Ba1 O6 Ru1 Sr1 Ti1 (P4mm), 1/1 superlattice by PBE (remark: doubtful: the k-mesh, or the interpolation on it, may be too coarse) → degree of spin polarisation around E_F 2.08 %, largest atomic spin magnetic moment 0.216 Bohr magnetons
VGeSe4 (P-3m1), 1 + 1 superlattice by optB86b-vdW → degree of spin polarisation around E_F 34.37 %, largest atomic spin magnetic moment 0.993 Bohr magnetons
Ca2ScReO6 (Fm-3m) by PBEsol (remark: doubtful) → degree of spin polarisation around E_F 11.93 %, largest atomic spin magnetic moment 0.379 Bohr magnetons
Bi2 Fe1 O6 Ru1 (R3), 1/1 superlattice by PBEsol → degree of spin polarisation around E_F -3.70 %, largest atomic spin magnetic moment 3.598 Bohr magnetons